Computed values

Zr6C5 (C2/m) by PBEsol -> cell volume per atom 13.9 A^3/atom
YTe (P63/mmc) by r²SCAN+rVV10 -> calculated E_g 0.00 eV; vs observed: YTe (Fm-3m): band gap 0 eV (a metal, no gap)
Zr5SiSb3 (P63/mcm) by r2SCAN -> bulk modulus B 122 GPa
In4NiLi (I4/mcm) by r²SCAN+rVV10 -> formation energy per atom -0.19 eV/atom
ordered Hf0.875Ti0.125O2 (P-1) by r2SCAN -> formation energy per atom -3.73 eV/atom
cubic BaZrO3 (Pm-3m), start: r²SCAN by GW (G₀W₀@r²SCAN) -> calculated E_g 5.18 eV; vs observed: band gap 5.3 eV (cubic perovskite)
GaFe4Mn(10-1) surface (P-1) by r2SCAN -> surface energy per unit area 1.92 J m-2
CaSi7N10 (Pc), (010) surface by r2SCAN -> surface energy per unit area 2.13 J m-2